Computed values

| Crystal | Symmetry | Case | Functional | Remark | ²⁹Si Fermi contact term [MHz] | Axial component b of the ²⁹Si hyperfine tensor (A∥ = a + 2b) [MHz] |
|---|---|---|---|---|---|---|
| diamond cubic Si | Fd-3m | Co on Si's site, charge -1, spin 1, about Cs symmetry, nucleus: Si with 4 Si at 2.33 to 2.36 Å, 3.89 Å from the atom with the most spin, mean of 4 alike | DD-PBE0 on HSE06 geometries | the isotropic part lacks core polarization | -8.25 | -1.24 |